DFT results

According to SevenNet-0 (machine-learned potential), orthorhombic TiZr$_{2}$GeO$_{8}$ (space group Imm2, #44) has a formation energy of -2.80 eV per atom.

At the rVV10 level, the (11-20) surface of NaYTl2Cl6 (space group R-3) (11.3 Å film) shows an ionization energy of 6.96 eV.

According to PBEsol, As on the Sb site ($\mathrm{As_{Sb}}$) in rhombohedral LaMg$_{8}$Sb$_{6}$ (space group R-3, #148) (1 of 12 replaced) has a density of states within about 0.4 eV of the Fermi level of 0.221 states/eV per atom.

At the PET-OMat-S (machine-learned potential) level, the neutral Zn vacancy ($\mathrm{V_{Zn}}$) (next to 2 Zn) in triclinic AlZn$_{3}$Sr$_{3}$ (space group P-1, #2) (28-atom cell, μ$_{i}$ = μ$_{i}$(pure element)) shows a formation energy of 0.66 eV.